| crystal | system | theory | remark | In 3d XPS binding energy shift vs. the mean over In atoms in the defect-free film [eV] |
|---|---|---|---|---|
| amorphous multicomponent oxide with In, Ga and Zn cations in a mole ratio of 3:1:1 | In atom (with a share of the trapped electrons; neighbours O at 2.11, 2.27 and 2.28 Å; nearest metal In at 2.94 Å; 2.64 Å from the defect) at an O vacancy holding one H (charge -1; as H on metal; the missing O was bonded to 2 In and 2 Zn; nearest metals Zn at 1.7 Å, In at 2.2 Å, Zn at 2.3 Å, In at 2.6 Å and Zn at 3.7 Å) | r2SCAN ΔSCF | not checked against measurements; a learned potential made the glass; it may ionize in a larger cell; metals trap two of the electrons, and in HSE06 such forms are almost never as stable as charge +1; without the cell's charged background, about 0.2 eV higher per unit of positive charge | -0.49 |